Simulation summary

At the SCAN+rVV10 level, a neutral Mg(La) center in double perovskite MgLa2GeO6 (periodic cell with 30 atoms) shows a total magnetic moment per cell of 1 μ_B and a largest atomic spin magnetic moment of 0.123 μ_B.
At the DFT (PBEsol) level, a Hg(Cu) center in delafossite YCuO2 (R-3m, No. 166) (1 in every 7 substituted) shows a total magnetic moment per cell of 0.926 μ_B and a largest atomic spin magnetic moment of 0.175 μ_B.
According to MVS, a neutral Vac(Al) center (next to 3 P and 1 Sb) in Al4PAsSb2 (P3m1, No. 156) (periodic cell with 32 atoms) (remark: doubtful: the moment doesn't fit the electron count, so bands are partly filled on this k-mesh) has a total magnetic moment per cell of 1.468 μ_B and a largest atomic spin magnetic moment of 0.266 μ_B.
At the Hartree-Fock level, an Au(Pb) center in SrPbHf2O6 (Amm2, No. 38) (1 in every 4 substituted) shows a total magnetic moment per cell of 1 μ_B and a largest atomic spin magnetic moment of 0.764 μ_B.
At the MS0 level, Ga substituting for Ge (site 3 of 3) in K2Cu3Ge5O14 (P-1) (1 in 5) shows a total magnetic moment per cell of 2 μ_B and a largest atomic spin magnetic moment of 0.649 μ_B.
At the DFT (PBEsol) level, a Cd(Ag) center in Ag3VS3Se (R3m, No. 160) (1 in every 12 substituted) shows a total magnetic moment per cell of 1 μ_B and a largest atomic spin magnetic moment of 0.504 μ_B.
According to PBEsol+SOC, a Br(Fe) center in LiLa2FeO6 (R-3, No. 148) (1 in every 4 substituted) (remark: not the ground state) has a total magnetic moment per cell of 8.978 μ_B, a largest atomic spin magnetic moment of 2.285 μ_B and a maximum on-site orbital magnetic moment (absolute value) of 0.002 μ_B.
At the BEEF-vdW level, a Sn(Nb) center in Ba2LaNbO6 (C2/m, No. 12) (dopant: Sn, 25%) shows a total magnetic moment per cell of 1 μ_B and a largest atomic spin magnetic moment of 0.076 μ_B.
At the r2SCAN meta-GGA level, a Pd(Si) center in orthorhombic MgSiN2 (Pna21, No. 33) (1 in every 8 substituted) shows a total magnetic moment per cell of 1.999 μ_B and a largest atomic spin magnetic moment of 0.812 μ_B.
At the MVS level, a Cl(N) center in rock-salt AlN (dopant: Cl, 3.7%) shows a total magnetic moment per cell of 1.997 μ_B and a largest atomic spin magnetic moment of 0.114 μ_B.
At the PBEsol+SOC level, a Mo(La) center in orthorhombic LaTaO4 (1 in every 4 substituted) shows a total magnetic moment per cell of 2.984 μ_B, a largest atomic spin magnetic moment of 2.349 μ_B and a maximum on-site orbital magnetic moment (absolute value) of 0.085 μ_B.
According to r²SCAN+D3(BJ), a Te(In) center in wurtzite InP (1 in every 24 substituted) has a total magnetic moment per cell of 1 μ_B and a largest atomic spin magnetic moment of 0.268 μ_B.